Computed values

With HSE06 on r2SCAN geometries, we obtain for a Ga atom (bonded to 4 O; 3.93 Å from the defect) at interstitial H (charge +1; as a hydroxyl; nearest metals Zn at 2.4 Å, In at 2.5 Å, Zn at 2.8 Å, Zn at 2.9 Å and Ga at 3.2 Å) in amorphous InGaZnO4 of low density (4.75 g/cm³) (remark: such values missed their lab check; a learned potential made the glass; includes a lasting rearrangement of the glass) a quadrupole coupling C_Q of ⁷¹Ga of 17.7 MHz.